Calculated properties

PBEsol gives the (110) face of tetragonal Ti$_3$Mo$_2$Pt [P4/mmm] (t$_{film}$ = 4.4 Å) a density of states within about 0.2 eV of the Fermi level of 1.511 states/eV per atom.
PBEsol gives the (110) face of cubic TiPd$_2$In [Fm$\bar{3}$m] (t$_{film}$ = 9.0 Å) a density of states within about 0.2 eV of the Fermi level of 0.952 states/eV per atom.